Calculated properties

With CAM-B3LYP, we obtain for Pb7Se2Te5 in C2/m a calculated energy gap of 3.28 eV.
With r2SCAN+D3(BJ), we obtain for AuPS2 in Pm a calculated energy gap of 0.84 eV.
With AM05, we obtain for intermetallic Ti3Zn2Ga in P4/mmm (+0.75% (001) biaxial strain) a calculated energy gap of 0.00 eV.
Calculations on ScYN2 (scandium yttrium nitride) in P-3m1 with DFT-HSE06 yield a calculated energy gap of 0.93 eV.